According to DFT-r2SCAN, PtAg4Au3 in C2/m has a number of electrons in occupied 5d states per Pt atom of 9.2, a centroid of the occupied Pt 5d PDOS (E_F = 0) of -2.46 eV, a number of electrons in occupied 4d states per Ag atom of 9.9, a centroid of the occupied Ag 4d PDOS (E_F = 0) of -4.68 eV, a number of electrons in occupied 5d states per Au atom of 9.8 and a centroid of the occupied Au 5d PDOS (E_F = 0) of -4.36 eV.

At the r²SCAN+rVV10 level, RuSnSb6 in C2/m shows a number of electrons in occupied 4d states per Ru atom of 7.6, a centroid of the occupied Ru 4d PDOS (E_F = 0) of -2.42 eV, a number of electrons in occupied 5s states per Sn atom of 1.5, a centroid of the occupied Sn 5s PDOS (E_F = 0) of -7.75 eV, a number of electrons in occupied 5p states per Sn atom of 2.5 and a centroid of the occupied Sn 5p PDOS (E_F = 0) of -4.16 eV.

According to DFT-r2SCAN, Fr2RbGdF6 in Fm-3m has a number of electrons in occupied 2p states per F atom of 5.7 and a VBM-referenced center of mass of the occupied F 2p partial DOS of -1.48 eV.

According to DFT-r2SCAN, BaNi3Sb2 in C2/m has a number of electrons in occupied 5p states per Ba atom of 6.0, a centroid of the occupied Ba 5p PDOS (E_F = 0) of -13.91 eV, a number of electrons in occupied 3d states per Ni atom of 9.0, a centroid of the occupied Ni 3d PDOS (E_F = 0) of -1.69 eV, a number of electrons in occupied 5s states per Sb atom of 1.7 and a centroid of the occupied Sb 5s PDOS (E_F = 0) of -9.98 eV.

At the r²SCAN+rVV10 level, C7H4F2O2 in P2_1/c shows a number of electrons in occupied 2p states per F atom of 5.3 and a VBM-referenced center of mass of the occupied F 2p partial DOS of -5.75 eV.

According to DFT-r2SCAN, SmN in Fm-3m has a number of electrons in occupied 5d states per Sm atom of 1.5, a VBM-referenced center of mass of the occupied Sm 5d partial DOS of -1.83 eV, a number of electrons in occupied 2p states per N atom of 4.1 and a VBM-referenced center of mass of the occupied N 2p partial DOS of -1.63 eV.

According to DFT-r2SCAN, Au5InSi in P4/mmm has a number of electrons in occupied 3p states per Si atom of 3.1 and a centroid of the occupied Si 3p PDOS (E_F = 0) of -4.90 eV.

According to DFT-r2SCAN, ordered Cs0.5Rb1.5CrO4 in P-3m1 has a number of electrons in occupied 2p states per O atom of 4.8 and a VBM-referenced center of mass of the occupied O 2p partial DOS of -1.60 eV.

According to DFT-r2SCAN, Mg2Rh3Te in P-3m1 has a number of electrons in occupied 4d states per Rh atom of 8.7, a centroid of the occupied Rh 4d PDOS (E_F = 0) of -2.74 eV, a number of electrons in occupied 5s states per Te atom of 1.7, a centroid of the occupied Te 5s PDOS (E_F = 0) of -13.57 eV, a number of electrons in occupied 5p states per Te atom of 4.0 and a centroid of the occupied Te 5p PDOS (E_F = 0) of -6.05 eV.

According to DFT-r2SCAN, LaMgGa in Pnma has a number of electrons in occupied 4p states per Ga atom of 2.9 and a centroid of the occupied Ga 4p PDOS (E_F = 0) of -1.56 eV.

At the r²SCAN+rVV10 level, C12H16ClN3O2S in P-1 shows a number of electrons in occupied 2p states per N atom of 3.7, a VBM-referenced center of mass of the occupied N 2p partial DOS of -5.30 eV, a number of electrons in occupied 3p states per S atom of 3.8, a VBM-referenced center of mass of the occupied S 3p partial DOS of -3.53 eV, a number of electrons in occupied 3p states per Cl atom of 5.1 and a VBM-referenced center of mass of the occupied Cl 3p partial DOS of -3.44 eV.

According to DFT-r2SCAN, Pd2PtTe2 in Ibam has a number of electrons in occupied 4d states per Pd atom of 9.3, a centroid of the occupied Pd 4d PDOS (E_F = 0) of -2.97 eV, a number of electrons in occupied 5d states per Pt atom of 8.9, a centroid of the occupied Pt 5d PDOS (E_F = 0) of -3.84 eV, a number of electrons in occupied 5s states per Te atom of 1.8 and a centroid of the occupied Te 5s PDOS (E_F = 0) of -12.33 eV.

According to DFT-r2SCAN, HfNb2Pd5Pt4 in I4/mmm has a number of electrons in occupied 5d states per Pt atom of 8.9 and a centroid of the occupied Pt 5d PDOS (E_F = 0) of -3.77 eV.

According to DFT-r2SCAN, La3Al2Ge2 in C2/m has a number of electrons in occupied 5d states per La atom of 2.1, a centroid of the occupied La 5d PDOS (E_F = 0) of -1.74 eV, a number of electrons in occupied 4f states per La atom of 0.1, a centroid of the occupied La 4f PDOS (E_F = 0) of -1.28 eV, a number of electrons in occupied 3p states per Al atom of 2.2 and a centroid of the occupied Al 3p PDOS (E_F = 0) of -2.37 eV.

At the r²SCAN+rVV10 level, RaCuCmSe3 in Cmcm shows a number of electrons in occupied 3d states per Cu atom of 9.8, a VBM-referenced center of mass of the occupied Cu 3d partial DOS of -1.70 eV, a Cm 6d orbital occupancy per atom of 2.0, a Cm 5f orbital occupancy per atom of 7.2, an occupied Cm 5f band center relative to the VBM of -2.87 eV and a number of electrons in occupied 4p states per Se atom of 4.9.

According to r²SCAN+rVV10, C16H13ClINO in P-1 has a number of electrons in occupied 2p states per N atom of 3.2, a VBM-referenced center of mass of the occupied N 2p partial DOS of -4.58 eV, a number of electrons in occupied 5p states per I atom of 4.9, a VBM-referenced center of mass of the occupied I 5p partial DOS of -1.55 eV, a number of electrons in occupied 3p states per Cl atom of 5.0 and a VBM-referenced center of mass of the occupied Cl 3p partial DOS of -3.25 eV.

At the DFT-r2SCAN level, ordered Zr2.5Ti2.5Sn3 in Amm2 shows a number of electrons in occupied 4d states per Zr atom of 3.1, a centroid of the occupied Zr 4d PDOS (E_F = 0) of -1.74 eV, a number of electrons in occupied 3d states per Ti atom of 2.9, a centroid of the occupied Ti 3d PDOS (E_F = 0) of -1.32 eV, a number of electrons in occupied 5s states per Sn atom of 1.3 and a centroid of the occupied Sn 5s PDOS (E_F = 0) of -8.06 eV.

At the DFT-r2SCAN level, FrRbTeF6 in P3 shows a number of electrons in occupied 4p states per Rb atom of 6.0, a VBM-referenced center of mass of the occupied Rb 4p partial DOS of -8.29 eV, a number of electrons in occupied 5s states per Te atom of 1.6, a VBM-referenced center of mass of the occupied Te 5s partial DOS of -8.00 eV, a number of electrons in occupied 5p states per Te atom of 1.5 and a VBM-referenced center of mass of the occupied Te 5p partial DOS of -5.40 eV.

At the DFT-r2SCAN level, Sc3Co2Ru in P4/mmm shows a number of electrons in occupied 3d states per Sc atom of 1.9, a centroid of the occupied Sc 3d PDOS (E_F = 0) of -1.71 eV, a number of electrons in occupied 3d states per Co atom of 7.9, a centroid of the occupied Co 3d PDOS (E_F = 0) of -1.58 eV, a number of electrons in occupied 4d states per Ru atom of 7.6 and a centroid of the occupied Ru 4d PDOS (E_F = 0) of -1.78 eV.

At the r²SCAN+rVV10 level, FrCaBiCl6 in P312 shows a number of electrons in occupied 6s states per Bi atom of 2.0, a VBM-referenced center of mass of the occupied Bi 6s partial DOS of -8.59 eV, a number of electrons in occupied 6p states per Bi atom of 1.8, a number of electrons in occupied 3p states per Cl atom of 5.6 and a VBM-referenced center of mass of the occupied Cl 3p partial DOS of -1.44 eV.

At the r²SCAN+rVV10 level, C14H11KO4 in C2/c shows a number of electrons in occupied 3p states per K atom of 6.0, a VBM-referenced center of mass of the occupied K 3p partial DOS of -11.34 eV, a number of electrons in occupied 1s states per H atom of 0.7, a VBM-referenced center of mass of the occupied H 1s partial DOS of -5.40 eV, a number of electrons in occupied 2p states per C atom of 2.7 and a VBM-referenced center of mass of the occupied C 2p partial DOS of -4.24 eV.

At the r²SCAN+rVV10 level, YZrTe3 in C2/m shows a number of electrons in occupied 4d states per Y atom of 2.1, a number of electrons in occupied 4d states per Zr atom of 3.0, a centroid of the occupied Zr 4d PDOS (E_F = 0) of -3.12 eV, a number of electrons in occupied 5s states per Te atom of 1.7, a centroid of the occupied Te 5s PDOS (E_F = 0) of -11.80 eV and a number of electrons in occupied 5p states per Te atom of 4.5.

At the DFT-r2SCAN level, Y2Rh3PdIn2 in P3m1 shows a number of electrons in occupied 4d states per Y atom of 1.9, a centroid of the occupied Y 4d PDOS (E_F = 0) of -2.38 eV, a number of electrons in occupied 4d states per Rh atom of 8.5, a centroid of the occupied Rh 4d PDOS (E_F = 0) of -2.00 eV, a number of electrons in occupied 4d states per Pd atom of 9.3 and a centroid of the occupied Pd 4d PDOS (E_F = 0) of -3.12 eV.

According to DFT-r2SCAN, MnNi15Ge4 in P4/mmm has a number of electrons in occupied 3d states per Mn atom of 5.7, a centroid of the occupied Mn 3d PDOS (E_F = 0) of -2.64 eV, a number of electrons in occupied 3d states per Ni atom of 8.9, a centroid of the occupied Ni 3d PDOS (E_F = 0) of -2.09 eV, a number of electrons in occupied 4s states per Ge atom of 1.5 and a centroid of the occupied Ge 4s PDOS (E_F = 0) of -9.82 eV.